Calculated properties

When a Zn-vacancy complex (Zn$_{\mathrm{Ti}}$–V$_{\mathrm{Ti}}$) in hcp titanium (in the lowest form on its migration path) is calculated with RPBE (remark: a rival form or path lies close; the same calculation in PBEsol missed its lab check), the lowest principal value of the force dipole tensor (positive when it dilates the crystal) is -7.8 eV, the P$_2$, elastic dipole tensor eigenvalue with P$_1$ ≤ P$_2$ ≤ P$_3$ (positive for expansion) is -6.4 eV and the highest principal component of the elastic dipole tensor, P$_{max}$ (positive for expansion of the host) is -4.7 eV.